Computed values

When an O atom (bonded to 2 Ga and 1 Zn; 2.62 Å from the defect) at an O vacancy holding two H (charge +2; as one H on metal and a hydroxyl; the missing O was bonded to 1 In and 2 Ga; nearest metals Ga at 1.9 Å, Ga at 2.1 Å, In at 2.3 Å, Zn at 2.9 Å and Zn at 3.1 Å) in amorphous InGaZnO4 is calculated with DFT-r2SCAN (remark: such values missed their lab check; a learned potential made the glass; includes a lasting rearrangement of the glass), the C_Q(¹⁷O) is 4.65 MHz and the EFG asymmetry parameter η is 0.48.
We ran rev-vdW-DF2 on the Al(N(CH3)2)Cl2 surface species on γ-TiAl(110) cut so that Al forms the outermost layer and found that its vibrational zero-point energy change accompanying adsorption is 0.02 eV, its q_ads (Bader) is -1.14 e, its work function change upon adsorption at one adsorbate per 1.37 nm² is 0.17 eV and its harmonic ν_max of the adsorbate is 3005 cm^-1.
We ran HSE06 on r2SCAN geometries on an O atom (bonded to 3 In and 1 Ga at 1.97 to 2.22 Å) in amorphous In-Ga oxide (In:Ga = 3:1) (defect-free, quenched sample 3) (remark: such values missed their lab check; a learned potential made the glass) and found that its C_Q(¹⁷O) is -2.96 MHz.
We ran detailed balance with unit sticking on r2SCAN+rVV10//rev-vdW-DF2 on CH3CH(CH3)CH(CH3)CH3 on Ru(10-15) (remark: the same calculation in rev-vdW-DF2 missed its lab check on binding energies) and found that its base-10 logarithm of the desorption rate constant in s⁻¹ at 200 °C is 4.0, its base-10 logarithm of the desorption rate constant in s⁻¹ at 300 °C is 6.2 and its base-10 logarithm of the desorption rate constant in s⁻¹ at 400 °C is 7.7.
We ran DFT-HSE06 on V_Al in sapphire (aluminum oxide) (charge -1, spin 1, about C1 symmetry, nucleus: O with 3 Al at 1.77 to 1.84 Å, 3.12 Å from the atom with the most spin) and found that its smallest-magnitude principal value of the ¹⁷O hyperfine tensor is -0.65 MHz, its oxygen-17 hyperfine interaction tensor eigenvalue with the middle absolute value is -1.12 MHz, its oxygen-17 hyperfine interaction tensor eigenvalue farthest from zero is -12.8 MHz and its core-polarization contribution to the ¹⁷O isotropic hyperfine coupling constant is 3.29 MHz.
When the reaction N-H* + MoCl5 → N-MoCl4* + HCl at a full inhibitor layer of dichlorodimethylsilane (bound by SiMe2Cl2 + H* → SiC2H6Cl* + HCl; 2.6 per nm²) on a-Si3N4 with an areal density of 4.3 per nm² for NH2 and 4.3 per nm² for NH (1.16 nm² slab cell, gas phase at 10 Pa) is calculated with transition-state theory on r2SCAN+rVV10 (remark: not checked against measurements; from a constrained structure, not a true saddle; its edge-sharing tetrahedra may be unusually reactive; its electronic state is in doubt; one patch of a glass that a learned potential made; the slab has a lower form; with estimated vibrations), the log10(r_net / s⁻¹) per site at 250 °C, competing reactions neglected is -4.5, the log10(r_net / s⁻¹) per site at 400 °C, competing reactions neglected is -3.9 and the log10(r_net / s⁻¹) per site at 550 °C, competing reactions neglected is -3.6.
We ran PBE0-D3(BJ)//ωB97X-D3(BJ) on the gas-phase dissociative ionization e⁻ + Zn(CH2tBu)Cl → ZnCl⁺ + CH2tBu + 2 e⁻ (remark: not checked against measurements) and found that its thermodynamic threshold energy at 0 K is 11.95 eV.
When V_B in zinc-blende boron arsenide (net magnetization 1 μB (q = -2), 0 μB (q = -3)) is calculated with DD-r2SCAN (remark: such values missed their lab check), the emission bandwidth at 0 K for electron capture by a center of charge -2 is 0.13 eV.
We ran PBE0-D3(BJ) on r2SCAN+rVV10 geometries on the reaction Si-O + HF → Si-F + H-O of one molecule with one Si-O bond in glassy Zn2SiO4 (for a representative 1.63 Å bond between the Si under attack (bound to 4 O) and the leaving-group O (bound to 1 Si and 2 Zn, at 122° and 129° to the bond)) (remark: a learned potential made the glass) and found that its calculated band gap at Γ of the host cell before the molecule is added is 4.85 eV and its calculated band gap E_g of the simulation cell (Γ point, product) is 4.99 eV.
We ran r2SCAN with HSE06 band edges on As_i in zinc-blende aluminium phosphide (remark: a lower state may be missing; a charge may not be stable) and found that its transition level ε(0/+) measured from the VBM is 1.30 eV, its transition level ε(0/+) measured down from the CBM is 0.98 eV, its transition level ε(-/0) measured from the VBM is 1.48 eV and its transition level ε(-/0) measured down from the CBM is 0.81 eV.
We ran HSE06 ΔSCF on r2SCAN+rVV10 geometries on a C atom (in C6H16HfN2; bonded to 2 H, N and C; one of 2 alike) of the adsorbed product of the step O-H* + O-Hf(NEtMe)3* → (O)2Hf(NEtMe)2* + HNEtMe (earlier: Hf(NEtMe)4 binds at O-H and loses NEtMe as HNEtMe) on hydroxylated monoclinic HfO2(001) surface (7.6 bridging OH/nm²) (surface concentration Γ = 0.95 nm⁻²) (remark: its lab check passed, but had no case like this; the product may have lower forms) and found that its C 1s BE (vs. E_vac of the adsorbate-free surface, one-point calibration to experiment) is 290.81 eV.
When butanethiol adsorbed on Si(100)(2×1) saturated with one OH/H pair per dimer (all OH on one side of the row) (1.18 nm² surface unit cell) is calculated with transition-state theory on r2SCAN+rVV10 (remark: not checked against measurements), the E_a(molecular desorption, 250 °C) in the Arrhenius rate law is 0.54 eV, the log10(ν_des / s⁻¹) for desorption of the intact molecule at 250 °C is 17.8, the log10 k_des (k_des in s⁻¹) for desorption of the intact molecule at 150 °C is 11.3 and the log10 k_des (k_des in s⁻¹) for desorption of the intact molecule at 250 °C is 12.6.
When nitrogen-doped SiGe (F-43m) with a dopant concentration of 7.3×10²⁰ atoms/cm³ (3.12% of the silicon replaced) (long-range-ordered alloy, regularly spaced neutral dopants, constrained to the pristine r2SCAN cell, no SO coupling) is calculated with LAK on r2SCAN geometries (remark: not checked against measurements), the ratio of doped to pristine conduction band velocity where E_F would lie with one electron per dopant, corrected for the array's zone folding is 0.88, the unfolded conduction-band spectral weight at the Fermi level expected for one electron per dopant is 67 %, the N contribution to the conduction band at the energy reached by filling it with one electron per dopant is 4.6 % and the wavefunction weight of the undoped conduction band on the replaced atom, at the nominal Fermi level for one electron per impurity atom is 1.5 %.
When Mg on Zn's site in zinc-blende ZnSe in F-43m (neutral) is calculated with HSE06 (partly with r2SCAN force constants) + T-matrix and Boltzmann transport (remark: the same calculation in r2SCAN missed its lab check), the defect concentration for a 10% reduction in lattice thermal conductivity at room temperature is 1.3e+20 cm^-3.
When the surface step NH2* + O* → NH* + OH* on the N/Ti-terminated (100) face of TiN is calculated with harmonic transition-state theory on RPBE//rev-vdW-DF2, the log10 of the forward rate constant in s⁻¹ at 200 °C, per site at unit coverages is 4.8, the log10 of the forward rate constant in s⁻¹ at 300 °C, per site at unit coverages is 6.1, the log10 of the forward rate constant in s⁻¹ at 400 °C, per site at unit coverages is 6.9 and the log10 of the reverse rate coefficient in s⁻¹ per surface site at 300 °C, for unit coverages of the reacting species is 11.4.
When HfNiGa in P-62m (r2SCAN structure) is calculated with DFT-r2SCAN, the mean Fermi velocity v_F is 4.83 ×10⁵ m/s.
When the reaction CH2CHCCH* → CH2CHCC* + H* on Mo(111) is calculated with optB88-vdW//rev-vdW-DF2 (remark: not checked against measurements), the reaction energy with each species adsorbed separately is -0.45 eV.
When water-induced Ge–N bond breaking at an oxidized germanium nitride surface under aqueous conditions (cluster model: Ge(OH)3-NH2) (associative mechanism, in pure water, 3 extra water molecules treated explicitly) is calculated with ωB97M-V/SMD//B3LYP-D4 (remark: this method missed its lab check), the gas-phase electronic term ΔE‡_gas of the Gibbs energy of activation at 25 °C is -8.2 kJ/mol, the continuum solvation contribution to the Gibbs energy of activation at 25 °C is -0.1 kJ/mol, the ZPE correction to the activation free energy at 25 °C is 6.0 kJ/mol, the thermal enthalpy contribution to the Gibbs free energy of activation at 25 °C is -4.4 kJ/mol and the ΔG‡ − ΔH‡ at 25 °C (entropic term, −TΔS‡) is 51.5 kJ/mol.
When an O atom (bonded to 1 In, 1 Ga and 1 Zn; 2.85 Å from the defect) at an O vacancy holding two H (charge +2; as one H on metal and a hydroxyl; the missing O was bonded to 2 In, 1 Ga and 1 Zn; nearest metals Ga at 1.9 Å, Zn at 2.4 Å, In at 2.7 Å, In at 3.0 Å and In at 3.7 Å) in amorphous In-Ga-Zn-O (In:Ga:Zn = 3:2:1) is calculated with LAK on r2SCAN geometries (remark: such values missed their lab check; a learned potential made the glass), the C_Q(¹⁷O) is 4.85 MHz.
We ran DFT-PBEsol on anatase (TiO2)_8 containing 1 substitutional Zr at Ti positions ((101) film at +2% biaxial strain, space group P1, the ideal anatase cell's axes, single domain at 0 K and fixed strain) (remark: the same calculation in r2SCAN+rVV10 missed its lab check; the cell is polar, so this may be a frozen ferroelectric's response) and found that its mean static relative permittivity is 66.2, its zero-frequency dielectric constant for E ⊥ film plane is 58.6, its total (electronic + ionic) dielectric constant along a is 65.9, its static dielectric constant along b is 100 and its static ε_r along c is 32.8.
When Si(CH3)(CHCH2)(ads) → SiCH3(ads) + CH2CH(ads) on Al-terminated theta-CuAl2(001) is calculated with rev-vdW-DF2, the C-Si separation at the saddle point for the dissociating bond is 2.45 Å, the ν‡ (magnitude of the imaginary frequency, fixed slab) is 96 cm^-1, the Q_ads^TS (Bader, net) is -2.40 e and the ΔZPE‡ (forward) is -0.05 eV.
We ran r2SCAN-D4//ωB97X-D3(BJ) on the gas-phase ion-pair formation e⁻ + ZnEt2(AsH3) → ZnEt(AsH3)⁺ + C2H5⁻ + e⁻ (remark: not checked against measurements) and found that its thermodynamic threshold energy at 0 K is 8.51 eV.
When interstitial O in a stack of amorphous HfO2 between W(110) electrodes with 6.2 more O per nm² (1.3 Å from the electrode's outer plane at interface 1, 8.8×10¹³ per cm²) is calculated with DFT-HSE06 (remark: one site in one model), the Bader electrons gained by the electrode from the defect is -1.02 and the Bader partial charge of O is -1.17 e.
When Ta on Si's site paired with one Si vacancy in Ta2Si in I4/mcm is calculated with DFT-r2SCAN (remark: not checked against measurements; a lower path may exist), the pressure derivative of the migration enthalpy, ∂H_m/∂p, for jumps within the basal plane is 12.9 Å3, the ν* (Vineyard), ⊥ c is 60 THz and the magnitude of the imaginary frequency at the saddle point for basal-plane migration is 2.8 THz.
We ran B2GP-PLYP-D3(BJ)//ωB97X-D3(BJ) on the gas-phase dissociative ionization e⁻ + AlMe2(nBu) → AlMe2⁺ + nBu + 2 e⁻ (remark: not checked against measurements) and found that its thermodynamic threshold energy at 0 K is 9.38 eV.
When hexafluoroacetylacetone (enol) adsorbed on bare monoclinic ZrO2(-111) (coverage 0.75 per nm², intact) is calculated with RPBE-D3//r2SCAN+rVV10 (remark: not checked against measurements; at best metastable, as a reacted form is lower in r2SCAN+rVV10), the electronic adsorption energy ΔE_ads, exothermic negative is -1.39 eV.
We ran ωB97M-V/SMD//B3LYP-D4 on the intermediate in the aqueous cleavage of the Si-O bond of Si(CH2SiH3)(OH)2-OSiH3 (a cluster model of a low-k film or a silane's monolayer) by water (3 further explicit waters, in pure water, associative path; at this point: adduct) and found that its Wiberg index of the scissile Si–O bond to the leaving group is 0.54, its IAO partial charge of the central Si is 1.76 e and its IAO-derived partial atomic charge on the O being displaced is -1.04 e.
We ran rev-vdW-DF2 on CH3 adsorption on Ni-terminated δ-Ni2Si(100), axes ordered b < a < c (remark: this method missed its lab check on binding energies) and found that its G_ads (harmonic), 10 Pa, 200 °C is -0.91 eV, its G_ads (harmonic), 10 Pa, 300 °C is -0.66 eV and its G_ads (harmonic), 10 Pa, 400 °C is -0.42 eV.
We ran TASK on r2SCAN geometries on silicon-doped InAs (F-43m) with a dopant concentration of 5.6×10²⁰ atoms/cm³ (3.12% of the indium replaced) (periodic impurity array (q = 0), undoped r2SCAN+rVV10 latt. params., w/o SOC) (remark: the same calculation in HSE06 missed its lab check; the sampled k-points may miss some valleys) and found that its optical band gap widening (undoped host, same electron concentration, jellium background) is 1.363 eV, its m*_e,opt of the undoped host at matched carrier density with jellium compensation is 0.261 m0 and its bare plasma frequency ω_p of the dopant-free host with equally many electrons in jellium is 1.71 eV.
When a Zn atom (with a share of the trapped electrons; neighbours O at 1.95 and 1.96 Å; nearest metal Zn at 2.59 Å; 1.35 Å from the defect) at an O vacancy (charge 0; the missing O was bonded to 1 In and 3 Zn; nearest metals Zn at 1.4 Å, Zn at 1.8 Å, Zn at 1.9 Å, In at 2.3 Å and Zn at 3.0 Å) in In-Zn-O in the amorphous phase (In:Zn at. ratio 1:1) is calculated with LAK ΔSCF on r2SCAN geometries (remark: not checked against measurements; a learned potential made the glass), the E_B(Zn 2p) − ⟨E_B(Zn 2p, defect-free film)⟩ is 0.30 eV.
We ran HSE06 (relaxed in HSE06) on O interstitial in 3:1:1 (In:Ga:Zn) amorphous In-Ga-Zn oxide (at a site where it rests at charge 0 as a peroxide ion, with O bonded to Zn at 1.96 Å, In at 2.22 Å, In at 2.26 Å, and O bonded to Ga at 2.03 Å, Zn at 2.05 Å, In at 2.59 Å, Fermi level at the conduction band minimum, against ½O2) (remark: a learned potential made the glass; not checked against measurements, and a related check on crystals missed; one site in one model; a lower form of another sort isn't counted) and found that its E^f (q = -1) is 0.39 eV.
When polar orthorhombic (Pca21) Hf0.5Zr0.5O2 with La on 3.12% of the cation sites, Ga on 3.12% of the cation sites and compensating vacancies on 1.56% of the O sites (stress-free, one quasi-random Hf15Zr15LaGaO63 cell, uniform polarization reversal with oxygen crossing the cation planes, through Pbcm) is calculated with r2SCAN+rVV10, the mean anion displacement relative to the cations is 0.699 Å and the average effective charge carried by an anion during switching is -2.03 e.